Calculated properties

ScCu$_4$Ga (F$\bar{4}$3m, No. 216); r2SCAN; number of 4p electrons per gallium atom in filled states: 3.0; normalized first moment of the occupied Ga 4p projected density of states about E$_F$: -3.00 eV
La2RhGe2 (C2/m); r2SCAN; number of 5d electrons per lanthanum atom in filled states: 2.0; normalized first moment of the occupied La 5d projected density of states about E$_F$: -2.20 eV; number of 4f electrons per lanthanum atom in filled states: 0.2; normalized first moment of the occupied La 4f projected density of states about E$_F$: -1.49 eV; number of 4d electrons per rhodium atom in filled states: 8.3; normalized first moment of the occupied Rh 4d projected density of states about E$_F$: -2.33 eV
RbGaBP2O8(OH) (P21/c); r2SCAN; number of 1s electrons per hydrogen atom in filled states: 0.3; hydrogen 1s band centre (filled states only, valence band top at zero): -6.81 eV; number of 2p electrons per boron atom in filled states: 1.1; boron 2p band centre (filled states only, valence band top at zero): -6.60 eV; number of 3p electrons per phosphorus atom in filled states: 1.1; phosphorus 3p band centre (filled states only, valence band top at zero): -5.22 eV
Ba2CaAl2Ge2 (Immm); r2SCAN; number of 4p electrons per germanium atom in filled states: 3.8; normalized first moment of the occupied Ge 4p projected density of states about E$_F$: -2.14 eV